Task: estimate the r2SCAN result for a Ga atom (bonded to 5 O at 1.92 to 1.97 Å) in amorphous gallium zinc oxide with an atomic Ga:Zn ratio of 5:1 (pristine, quenched model 4) (remark: such values missed their lab check; a learned potential made the glass).
Answer: ⁷¹Ga quadrupolar coupling constant C_Q 22.4 MHz and quadrupolar asymmetry 0.32